Simulation summary

CeAuBi$_2$ in P4/nmm, no. 129 / r2SCAN+rVV10 / stiffness coefficient c$_{11}$ 98.9 GPa / stiffness coefficient c$_{12}$ 43.0 GPa / stiffness coefficient c$_{13}$ 54.5 GPa / stiffness coefficient c$_{33}$ 81.2 GPa / stiffness coefficient c$_{44}$ 31.0 GPa / stiffness coefficient c$_{66}$ 37.0 GPa
Co2FeAl in P4/mmm / DFT (r2SCAN) / stiffness coefficient c$_{11}$ 314 GPa / stiffness coefficient c$_{12}$ 144 GPa / stiffness coefficient c$_{13}$ 143 GPa / stiffness coefficient c$_{33}$ 303 GPa / stiffness coefficient c$_{44}$ 155 GPa / stiffness coefficient c$_{66}$ 149 GPa
ZrTiCu in P4/nmm, no. 129 / DFT (r2SCAN) / stiffness coefficient c$_{11}$ 184 GPa / stiffness coefficient c$_{12}$ 70.8 GPa / stiffness coefficient c$_{13}$ 105 GPa / stiffness coefficient c$_{33}$ 173 GPa / stiffness coefficient c$_{44}$ 62.6 GPa / stiffness coefficient c$_{66}$ 47.9 GPa
Ta$_4$InC$_3$ in P6$_3$/mmc, no. 194 / DFT (r2SCAN) / stiffness coefficient c$_{11}$ 448 GPa / stiffness coefficient c$_{12}$ 156 GPa / stiffness coefficient c$_{13}$ 143 GPa / stiffness coefficient c$_{33}$ 384 GPa / stiffness coefficient c$_{44}$ 149 GPa